## theta-Al2Cu in I4/mcm, Ir substituting for Cu, 6.25% Ir
DFT (r2SCAN) results
density of states N(E) averaged over approximately EF ± 0.4 eV: 0.349 states/eV per atom